Computed values

Si, As–vacancy pair ($\mathrm{As_{Si}}$–$\mathrm{V_{Si}}$), charge 0, spin 1/2, about Cs symmetry, nucleus: Si with 4 Si at 2.36 Å, 5.92 Å from the atom with the most spin, mean of 2 alike by r2SCAN on HSE06 geometries -> ∫(ρ↑ − ρ↓) dV over the atom's Voronoi cell 0.016 electrons
free-standing (0001) film of 6 cation layers cut from layered hexagonal (P63/mmc) GaN, indexed on a 3.3 × 3.3 × 4.7 Å cell, bare by r2SCAN+rVV10 (remark: not checked against measurements) -> cation layer 1–2 spacing (surface layer = 1, avg. of both sides) 2.252 Å, cation layer 2–3 spacing (surface layer = 1, avg. of both sides) 2.367 Å, cation layer 3–4 spacing (surface layer = 1, avg. of both sides) 2.334 Å
(110) surface of molybdenum with a 2×1 superstructure of oxygen in threefold hollows at half-monolayer coverage, W atom (in F5W; bonded to 5 F, and to 2 O of the surface) of the adsorbed product of the step WF6 → WF5* + F*, coverage 0.89 per nm² by PBEsol ΔSCF on r2SCAN+rVV10 geometries (remark: its lab check passed, but had no case like this; its calibration, in a metal, may not carry over; the product may have lower forms; less sure for a transition metal in a compound) -> W 4f7/2 core-level binding energy relative to E$_F$ (calibrated against one experimental peak) 34.11 eV
amorphous phase of In-Ga-Zn-O with 3:1:2 cation stoichiometry, H atom (neighbours Zn at 1.74 Å (which has 4 O), In at 1.87 Å (5 O), In at 2.37 Å (5 O); nearest O at 2.60 and 2.63 Å) at an O vacancy holding one H (charge 0; as H on metal; the missing O was bonded to 2 In, 1 Ga and 1 Zn; nearest metals Zn at 1.9 Å, Ga at 2.0 Å, In at 2.1 Å, In at 2.2 Å and Ga at 3.7 Å) by HSE06 on r2SCAN geometries (remark: not checked against measurements; a learned potential made the glass; it may ionize in a larger cell; this form is never the stable one in HSE06) -> isotropic hyperfine constant A$_{iso}$ of ¹H 56.9 MHz, smallest-magnitude principal value of the ¹H hyperfine tensor 50.3 MHz, intermediate-magnitude principal value of the ¹H hyperfine tensor 52.0 MHz, ¹H HFCC (largest-magnitude principal component) 68.4 MHz
RbTe$_6$ (space group C2/c), r2SCAN structure, axes b < a < c by r2SCAN (remark: without dispersion, so weakly bound layers or chains may lie too far apart) -> ρ×λ figure of merit (constant mean free path, from the isotropic average of the conductivity tensor) 40.7 ×10⁻¹⁶ Ω m²
amorphous InGaZnO$_4$ cooled from the melt at 3 K/ps, O atom (bonded to 2 Ga and 2 Zn; 3.20 Å from the defect) at interstitial H (charge -1; as H on metal; nearest metals Zn at 1.7 Å, In at 2.0 Å, Ga at 2.4 Å, Zn at 3.0 Å and Ga at 3.1 Å) by r2SCAN (remark: such values missed their lab check; a learned potential made the glass; usually not the lowest form at this charge) -> C_Q(¹⁷O) -2.33 MHz, electric field gradient asymmetry parameter 0.77
reaction Ru(CH2CHCH2)2(cod)(g) + 7 N2H4(g) → Ru(s) + 14 HCN(g) + 18 H2(g), cod: 1,5-cyclooctadiene by rev-vdW-DF2 (remark: this method missed its lab check, putting depositions too far uphill) -> ΔE$_{rxn}$ (electronic) 17.08 eV, reaction free energy at 200 °C with each gas at 1 bar -4.11 eV, reaction free energy at 300 °C with each gas at 1 bar -7.52 eV, reaction free energy at 400 °C with each gas at 1 bar -10.98 eV
surface of dried amorphous SiO$_2$, with exposed Si atoms under strain and 1.4 free OH per square nanometre, reacted MgCp2 (split into C5H5Mg (on O) and C5H5 (on Si)), coverage 0.69 per nm² by r2SCAN on r2SCAN+rVV10 geometries (remark: one small patch, and a learned potential made the glass; the surface is metastable, as it has a lower form; other products may be lower) -> ΔE$_{vac}$ relative to the adsorbate-free surface -0.44 eV